DFT results

- Si₂₇C₁₈O₄₅H₅₄ model of porous organosilicate glass (SiCOH) with two methyls for every three silicon atoms, reaction Si-CH3 + HCl → Si-Cl + CH4 of one molecule with one Si-CH3 bond, single typical site: bond length 1.83 Å, Si under attack with 3 O and 1 C neighbors, departing C with 3 H and 1 Si neighbors and angles to the bond of 110°, 111° and 111°: PBE0-D3(BJ) on r2SCAN+rVV10 geometries (remark: barely checked against measurements; the glass is a bond-switching model; probably about 0.2 eV too low, to judge by coupled cluster on molecules) saddle-point energy (isolated molecule + pristine glass taken as zero) 1.69 eV, energy barrier relative to the most stable pre-reaction complex at the bond 2.09 eV
- asymmetric 38.8° grain boundary (-8 -11 10)/(16 -5 -2) (Σ95) in L12 Al3Sc: r2SCAN + Landauer transport (remark: this method missed its lab check on pure metals' clean boundaries) RA product 1.92 fΩ m², mean electron reflectance with the (8̄ 1̄1 10) grain as the incident side 50.7 %, mean electron reflectance with the (16 5̄ 2̄) grain as the incident side 53.2 %, Landauer conductance per unit cross-sectional area 0.2707 ×10¹⁵ S/m²
- amorphous SiO2 with 2.1 OSiMe3 and 2.1 OH per nm², surface O atom (bonded to H and Si; donating an H bond to O; 3.2 Å below the surface's top heavy atom; one of 2 alike): PBEsol ΔSCF on r2SCAN+rVV10 geometries (remark: its lab check passed, but had no case like this; one small patch, and a learned potential made the glass; the surface is metastable, as it has a lower form) binding energy E_b of the oxygen 1s level with respect to the vacuum level on a scale anchored to one measured peak 537.04 eV, O 1s BE shift from the substrate signal -0.51 eV
- Hf₂Pd intermetallic (#139), structure optimized with r2SCAN: LAK + Boltzmann transport with a constant mean free path (remark: the same calculation in r2SCAN missed its lab check) apparent carrier conc. n_Hall at 295 K (from magnitude of avg. R_H) 4.45 ×10²² cm⁻³, μ_Hall/ℓ (T = 295 K, MFP ℓ in nm) 1.16 cm²/(V s)
- amorphous In-Ga-Zn-O (In:Ga:Zn = 2:1:1), Zn atom (bonded to 4 O; 3.64 Å from the defect) at an O vacancy (charge +2; the missing O was bonded to 4 In; nearest metals In at 2.1 Å, In at 2.5 Å, In at 2.6 Å, In at 2.7 Å and Zn at 3.6 Å): LAK on r2SCAN geometries (remark: such values missed their lab check; a learned potential made the glass) ⁶⁷Zn quadrupolar coupling constant C_Q 23.0 MHz
- [Co(OH)₂(H₂O)₄] in water, S = 3/2 state in an octahedral environment: ωB97M-V/SMD//B3LYP-D4 with no outer waters Co–OH Wiberg bond index 0.31, WBI for the Co–O_water bond 0.11
- YIrSn intermetallic (#62), geometry optimized at the r²SCAN level, axis convention b < a < c: PBEsol + Boltzmann transport with a constant mean free path (remark: not checked against measurements) orbital MR (B ⊥ I, Bλ = 100 T nm, three-axis average) 2.6 %, orbital MR (B ⊥ I, Bλ = 1000 T nm, three-axis average) 53 %, ordinary (orbital) longitudinal magnetoresistance averaged over three axes at a field–mean-free-path product of 100 T nm 1.2 %, ordinary (orbital) longitudinal magnetoresistance averaged over three axes at a field–mean-free-path product of 1000 T nm 18 %
- layer of adsorbed CO on silicon-terminated TaSi₂ (101̄2), in-plane cell area 1.53 nm²: rev-vdW-DF2 work function for an areal density of 0.7 adsorbates per nm² 4.99 eV, average QTAIM (Bader) charge per adsorbate at 0.7 nm⁻² -0.38 e, work function for an areal density of 2.0 adsorbates per nm² 5.19 eV, average QTAIM (Bader) charge per adsorbate at 2.0 nm⁻² -0.40 e, work function for an areal density of 3.9 adsorbates per nm² 5.38 eV, average QTAIM (Bader) charge per adsorbate at 3.9 nm⁻² -0.39 e
- AlCpCl2 adsorbed on Al/Ni-terminated NiAl(110): r2SCAN+rVV10//rev-vdW-DF2 (remark: the same calculation in rev-vdW-DF2 missed its lab check) adsorption energy E_ads (negative = bound) -1.69 eV, E_f (vs. Al(s), CH₄(g), HCl(g), H₂(g)) 2.52 eV
- hydrolysis of the Si–Sn bond in the SiGeSn cluster model SiF₃-SnH₃ by H2O in aqueous solution, neat H₂O, associative path, 3 added explicit H₂O: LC-ωPBE-D3(BJ)/SMD//B3LYP-D4 (remark: this method missed its lab check; in ωB97M-V/SMD it lies below a neighboring minimum, so is no barrier from that side) free energy of the hydrogen-transfer transition state TS2 with respect to the isolated reactants at 25 °C 11.8 kJ mol⁻¹
- amorphous InGaZnO4 (cooled at 270 K/ps), O atom (bonded to 2 In, 1 Ga and 1 Zn; 2.79 Å from the defect) at an O vacancy (charge +2; the missing O was bonded to 3 In and 1 Zn; nearest metals In at 1.8 Å, Zn at 2.2 Å, In at 2.4 Å, In at 2.6 Å and Zn at 3.3 Å): HSE06 on r2SCAN geometries (remark: such values missed their lab check; a learned potential made the glass; includes a lasting rearrangement of the glass) ¹⁷O quadrupole coupling C_Q (eQV_zz/h) 4.15 MHz
- fluorine-terminated (110) face of rutile SnO₂ with 4.7 bridging and 4.7 singly coordinated F per nm², etch step *SnF + *O + HF(g) + H2O(g) → *SnF-F + *O-H + H2O(g) (HF splitting its H-F bond over SnF and O, with H2O as the proton's relay), surface area of 1.29 nm² per cell: rev-vdW-DF2//r2SCAN+rVV10 (remark: not checked against measurements; a barrierless path may exist; a higher saddle may lie on the way; sensitive to the slab's thickness; the products lie above the transition state; the saddle covers only a later part of the step) E_TS − E_IS 0.17 eV, energy of the transition state relative to the isolated reactants -0.88 eV
- gas-phase dissociative ionization e⁻ + Fe(C2Me2)(CO)3 → Fe(CO)3 + MeC≡CMe⁺ + 2 e⁻, C2Me2: 2-butyne: PBE0-D3(BJ)//ωB97X-D3(BJ) (remark: not checked against measurements; the double hybrid and the other functionals disagree) thermochemical threshold at 0 K 10.83 eV
- amorphous Si₃N₄ surface with 4.3 NH₂ nm⁻² and 4.3 NH nm⁻², reaction N-H* + WCl5 → N-WCl4* + HCl at a full inhibitor layer of acetylacetone (enol) (bound by Hacac + NH2* → C5H7O2* + NH3; 3.4 per nm²), less one molecule per cell,, 1.16 nm² slab cell, gas phase at 10 Pa: transition-state theory on optB88-vdW//r2SCAN+rVV10 (remark: not checked against measurements; from a constrained structure, not a true saddle; its edge-sharing tetrahedra may be unusually reactive; one patch of a glass that a learned potential made; the slab has a lower form; the true top may be higher; with estimated vibrations) Arrhenius activation energy for reaction from the adsorbed state (400 °C) 2.08 eV, log10(k/s⁻¹) from the adsorbed state at 400 °C -2.3, log10 of the reaction probability at 400 °C -7.2
- amorphous In-Ga-Zn oxide (In:Ga:Zn = 1:3:6), O atom (bonded to 1 In, 1 Ga and 2 Zn; 3.50 Å from the defect) at an O vacancy (charge +2; the missing O was bonded to 2 In, 1 Ga and 1 Zn; nearest metals In at 2.0 Å, Zn at 2.2 Å, Ga at 2.3 Å, In at 2.7 Å and Zn at 3.3 Å): LAK on r2SCAN geometries (remark: such values missed their lab check; a learned potential made the glass; includes a lasting rearrangement of the glass) ¹⁷O quadrupole coupling C_Q (eQV_zz/h) -2.77 MHz
- gaseous NiOF⁻, triplet, anion of: fluorooxonickel: B2GP-PLYP-D3(BJ)//ωB97X-D3(BJ) (remark: the singlet is spin-contaminated, so the true gap is probably about twice this) ΔE_elec(singlet − triplet) 0.52 eV